Calculated properties

hexagonal MnCoGe (#194), (10-10)-oriented surface, 13.9 Å thick | HSE06 (remark: doubtful) | E_vac − EF: 4.7 eV
rhombohedral Mg3Y4Bi (#166), (11-20)-oriented surface, 8.0 Å thick | HSE06 | E_vac − EF: 3.6 eV
orthorhombic FeCo5Al6 (#65), (010)-oriented surface, 6.0 Å thick | WC | E_vac − EF: 4.7 eV
tetragonal TiTa2NbC4 (#119), (100)-oriented surface, 8.8 Å thick | rev-vdW-DF2 | E_vac − EF: 3.9 eV
rhombohedral Hf2GaN (#166), (11-20)-oriented surface, 6.4 Å thick | r2SCAN | E_vac − EF: 3.4 eV
tetragonal Hf3Mn2Pd (#123), (110)-oriented surface, 4.5 Å thick | HSEsol | E_vac − EF: 4.1 eV
YAg2GaAl (P4/nmm), (100) surface, 6.2 Å film | PBEsol | E_vac − EF: 4.0 eV
tetragonal Ta5Mo2 (#139), (101)-oriented surface, 9.6 Å thick | HSEsol | E_vac − EF: 3.9 eV
CaZnPb, (10-10) film, about 12 Å thick, with In for the outermost Zn | HSE06 (remark: doubtful) | E_vac − EF: 4.5 eV
cubic Te (#221), (110)-oriented surface, 11.1 Å thick | r2SCAN+D3(BJ)+SOC | E_vac − EF: 4.8 eV [experiment: Te (P3121): work function = 4.8 eV (approximate value)]
trigonal Y2ZrZn3 (#164), (10-10)-oriented surface, 12.6 Å thick | HSE06 | E_vac − EF: 3.1 eV
cubic ScAuZnAl (#216), (110)-oriented surface, 6.8 Å thick | optB88-vdW | E_vac − EF: 4.3 eV
orthorhombic Zr3B4 (#71), (010)-oriented surface, 8.8 Å thick | r2SCAN | E_vac − EF: 4.1 eV
tetragonal NbGeAs (#129), (100)-oriented surface, 7.1 Å thick | LDA | E_vac − EF: 4.7 eV
HfPtZn (Cmcm), (100) surface, 4.3 Å film | vdW-DF-cx | E_vac − EF: 4.1 eV
YPdAs, (100)-oriented film, thickness: approx. 14 Å, indexing: ordered cell | HSEsol | E_vac − EF: 2.4 eV
tetragonal Sc3Rh2Pt (#123), (101)-oriented surface, 9.1 Å thick | r2SCAN | E_vac − EF: 3.3 eV
monoclinic Sr2AgAl (#11), (010)-oriented surface, 7.0 Å thick | r2SCAN | E_vac − EF: 2.8 eV
cubic V2MoMn (#225), (110)-oriented surface, 4.2 Å thick | PBEsol | E_vac − EF: 4.5 eV
cubic Nb3Al2C (#213), (001)-oriented surface, 8.8 Å thick | r2SCAN | E_vac − EF: 3.9 eV
orthorhombic CoSn4 (#68), (010)-oriented surface, 23.0 Å thick | LDA | E_vac − EF: 4.4 eV
orthorhombic MnCo2 (#63), (001)-oriented surface, 5.8 Å thick | vdW-DF2 (remark: doubtful) | E_vac − EF: 5.4 eV
tetragonal PdCuZnAl (#99), (110)-oriented surface, 6.4 Å thick | TASK | E_vac − EF: 4.4 eV
rhombohedral MgNi2Cu3 (#166), (0001)-oriented surface, 6.3 Å thick | r2SCAN+rVV10 | E_vac − EF: 4.4 eV